{"formula": "rhombohedral ordered Ge0.9Si0.1", "sg": "R3m, no. 160", "xc": "PET-OMAD-S (machine-learned potential)", "frequency of the lowest Γ-point optical mode (negative values denote imaginary frequencies) [1/cm]": 44.26}
{"formula": "monoclinic ordered PdNiSi0.5Ge1.5", "sg": "Pm, no. 6", "xc": "SevenNet-l3i5 (machine-learned potential)", "frequency of the lowest Γ-point optical mode (negative values denote imaginary frequencies) [1/cm]": 78.12}
{"formula": "hexagonal CuIr", "sg": "P-6m2, no. 187", "xc": "SevenNet-0 (machine-learned potential)", "frequency of the lowest Γ-point optical mode (negative values denote imaginary frequencies) [1/cm]": 103.3}
{"formula": "monoclinic Sn4AuIn4Ag", "sg": "C2, no. 5", "xc": "PET-OMat-S (machine-learned potential)", "frequency of the lowest Γ-point optical mode (negative values denote imaginary frequencies) [1/cm]": 27.56}
{"formula": "trigonal In3PAsSb", "sg": "P3m1, no. 156", "xc": "PET-OMat-S (machine-learned potential)", "frequency of the lowest Γ-point optical mode (negative values denote imaginary frequencies) [1/cm]": 30.28}
{"formula": "rhombohedral Zn5Hg2STe6", "sg": "R3m, no. 160", "xc": "Stillinger-Weber (force field)", "frequency of the lowest Γ-point optical mode (negative values denote imaginary frequencies) [1/cm]": 21.55}
{"formula": "SrGaSn", "sg": "P63/mmc", "xc": "vdW-DF-C09", "frequency of the lowest Γ-point optical mode (negative values denote imaginary frequencies) [1/cm]": 41.32}
{"formula": "CdHgSTe", "sg": "R3m", "case": "+3% biaxial strain in the (0001) plane, other dimensions held", "xc": "Stillinger-Weber (force field)", "frequency of the lowest Γ-point optical mode (negative values denote imaginary frequencies) [1/cm]": 54.80}
{"formula": "orthorhombic Al2MgO4", "sg": "Imma, no. 74", "case": "biaxially strained by +1.2% in the (010) plane", "xc": "PBE", "frequency of the lowest Γ-point optical mode (negative values denote imaginary frequencies) [1/cm]": 218.4}
{"formula": "rhombohedral LaCsS2", "sg": "R-3m, no. 166", "case": "biaxially strained by +2% in the (0001) plane", "xc": "PET-OMAD-S (machine-learned potential)", "frequency of the lowest Γ-point optical mode (negative values denote imaginary frequencies) [1/cm]": 54.34}
{"formula": "ScRe6Ge6", "sg": "P6/mmm", "xc": "MACE-MPA-0 (machine-learned potential)", "frequency of the lowest Γ-point optical mode (negative values denote imaginary frequencies) [1/cm]": -51.77}
{"formula": "2H-WSe2", "case": "under 2 GPa", "xc": "r2SCAN+D3(BJ)", "frequency of the lowest Γ-point optical mode (negative values denote imaginary frequencies) [1/cm]": 28.04, "mean electronic dielectric constant ε_∞": 12.32}
{"formula": "orthorhombic Ni2Pt3PdFe2", "sg": "Cmmm, no. 65", "xc": "EAM (force field)", "frequency of the lowest Γ-point optical mode (negative values denote imaginary frequencies) [1/cm]": 56.41}
{"formula": "monoclinic W2InNaO8", "sg": "P2, no. 3", "xc": "PET-OMAD-S+D3(BJ) (machine-learned potential)", "frequency of the lowest Γ-point optical mode (negative values denote imaginary frequencies) [1/cm]": 84.12}
{"formula": "orthorhombic NiCoFe14", "sg": "Cmmm, no. 65", "xc": "EAM (force field)", "frequency of the lowest Γ-point optical mode (negative values denote imaginary frequencies) [1/cm]": 81.17}
{"formula": "cubic CaSO4", "sg": "F-43m, no. 216", "case": "-2% uniaxial strain parallel to [111]", "xc": "PBE", "frequency of the lowest Γ-point optical mode (negative values denote imaginary frequencies) [1/cm]": -40.21, "mean electronic dielectric constant ε_∞": 1.836, "zero-frequency electronic refractive index (directional average)": 1.355, "optical birefringence (extraordinary minus ordinary)": -0.003, "measured": "unstrained CaSO4 (Cmcm): refractive index = 1.57 (anhydrous); unstrained CaSO4 (anhydrite, Cmcm): electronic permittivity = 2.5 (polycrystal, optical frequencies), size of the birefringence = 0.044 (at 589 nm)"}